* amorphous indium-zinc oxide (1:3 In:Zn), In atom (bonded to 5 O and 1 H; to 6 O without the defect; 2.42 Å from the defect) at an O vacancy holding two H (charge +2; as one H on metal and a hydroxyl; the missing O was bonded to 1 In and 3 Zn; nearest metals Zn at 1.9 Å, Zn at 1.9 Å, In at 2.4 Å, Zn at 2.5 Å and Zn at 3.0 Å): r²SCAN (remark: such values missed their lab check, which had only other elements; a learned potential made the glass; the sign means little, as η is near 1) nuclear quadrupole interaction constant C_Q(¹¹⁵In) -209 MHz, quadrupole asymmetry parameter η 1
* Ru-site Cu in amorphous Ru₅₀Zr₅₀, mean over sites: PBEsol on r2SCAN geometries (remark: not checked against measurements; a learned potential made the glass) E_sub (vs. bulk Cu and bulk Ru) 0.20 eV
* Pca2_1 Hf₀.₅Zr₀.₅O₂:(Y,Ti) with 6.25% Y and 3.12% Ti on the cation sublattice and 1.56% charge-compensating V_O on the O sublattice, stress-free, one quasi-random Zr15Hf14Y2TiO63 cell, single domain, axis 1 the long one and 3 along the polarization as counted from fluorite: r²SCAN (remark: not checked against measurements) piezoelectric coefficient e33 -1.25 C m⁻², piezoelectric coefficient e31 -2.02 C m⁻², piezoelectric coefficient e32 -1.63 C m⁻², piezoelectric coefficient e15 -0.24 C m⁻², piezoelectric coefficient e24 0.71 C m⁻²
* Al₂O₃ (No. 167), corundum-type structure, in biaxial tension in (0001), equal strains in the plane, free along its normal: r²SCAN min. phonon freq. (10% biaxial strain, small-supercell q-points, excl. Γ acoustic modes, imaginary if < 0) 4.78 THz, min. phonon freq. (14% biaxial strain, small-supercell q-points, excl. Γ acoustic modes, imaginary if < 0) 3.02 THz
* rutile GeO₂, nitrogen-for-oxygen substitution (NO), charge 0, spin 1/2, about C2v symmetry, nucleus: Ge with 5 O at 1.86 to 1.92 Å and 1 N at 1.91 Å, 1.91 Å from the atom with the most spin, mean of 2 alike: HSE06 ⁷³Ge quadrupolar coupling constant 33.6 MHz, η 0.52, net unpaired spin inside the atomic Voronoi polyhedron -0.006 electrons, s-orbital spin population in the atom's PAW sphere -0.006 electrons, integrated p spin density inside the atomic PAW sphere -0.009 electrons, d-orbital spin population in the atom's PAW sphere 0.002 electrons
* a shorted capacitor of wurtzite AlN (0001) between Ag(110) electrodes, 8 cation planes thick, fcc Ag strained to fit the film, abrupt single-domain model: PBEsol with a finer k-mesh on r2SCAN+rVV10 geometries (remark: the same calculation in HSE06 missed its lab check; the electrode is strained by up to 7.0%; an electrode reconstructed) Schottky barrier for electrons Φ_Bn (P away from the contact) 3.44 eV, n-type SBH (polarization into the interface) 2.15 eV, hole Schottky barrier height with polarization pointing away from the interface 0.74 eV, p-type SBH (polarization into the interface) 2.03 eV
* O at the Al/TiN coincidence phase boundary with (111) planes facing each other and Ti-terminated TiN, one solute atom per 0.90 nm², matched at 13:12 surface cells, rotated by 16.1°, TiN strained by -1.7% and -1.7%: PBEsol (remark: the same calculation in r2SCAN missed its lab check; an idealized interface, with no sites tried inside the TiN; the fracture surfaces are metastable; the conductor would break within itself first) Rice-Wang ΔW_sep per solute, solute retained on the cleaved TiN surface (< 0 embrittling) -1.61 eV
* CH4 adsorbed on Si-terminated tetragonal WSi2(112): r2SCAN+rVV10//rev-vdW-DF2 (remark: the same calculation in rev-vdW-DF2 missed its lab check) energy of adsorption (negative = exothermic) -0.15 eV